Calculated properties

| crystal | theory | remark | result |
|---|---|---|---|
| SiH2I2* → SiH2I* + I* on the Si-terminated tetragonal WSi2(112) surface | harmonic transition-state theory on rev-vdW-DF2 | this method missed its lab check on barriers | log10 of the forward rate constant in s⁻¹ (200 °C) 11.1; log10 of the forward rate constant in s⁻¹ (300 °C) 11.4; log10 of the forward rate constant in s⁻¹ (400 °C) 11.6; log10 of the backward rate constant in s⁻¹ (300 °C, per site at unit coverages) -1.0; log10 of the reaction probability per collision from the gas (300 °C) -0.5 |
| the reaction Ti(CH3CH(CH3)O)(CH3C(CH3)O)* → Ti(CH3CH(CH3)O)* + CH3C(CH3)O* on N/Ti-terminated TiN(100) | harmonic transition-state theory on rev-vdW-DF2 | this method missed its lab check on barriers | log10 of the forward rate constant in s⁻¹ (200 °C) -12.2; log10 of the forward rate constant in s⁻¹ (300 °C) -7.3; log10 of the forward rate constant in s⁻¹ (400 °C) -3.9; log10 of the backward rate constant in s⁻¹ (300 °C, per site at unit coverages) 10.1 |
| surface reaction CHCHCCHCH(ads) + O(ads) → CHCHCCHC(ads) + OH(ads) on Ni(111) | harmonic transition-state theory on optB88-vdW//rev-vdW-DF2 | the same calculation in rev-vdW-DF2 missed its lab check on barriers | log10 of the forward rate constant in s⁻¹ (200 °C, per site at unit coverages) -2.1; log10 of the forward rate constant in s⁻¹ (300 °C, per site at unit coverages) 0.6; log10 of the forward rate constant in s⁻¹ (400 °C, per site at unit coverages) 2.5; log10 of the backward rate constant in s⁻¹ (300 °C, per site at unit coverages) 3.4 |
| the reaction MoOCl4* + SiH3* → MoOCl3* + SiH3Cl* on Si-terminated tetragonal MoSi2(112) | harmonic transition-state theory on r²SCAN+rVV10//rev-vdW-DF2 | the same calculation in rev-vdW-DF2 missed its lab check on barriers; the surface itself rearranges; the path may rise further; only an estimate, as no saddle converged | log10 of the forward rate constant in s⁻¹ (200 °C, per site at unit coverages) 5.2; log10 of the forward rate constant in s⁻¹ (300 °C, per site at unit coverages) 6.2; log10 of the forward rate constant in s⁻¹ (400 °C, per site at unit coverages) 7.0 |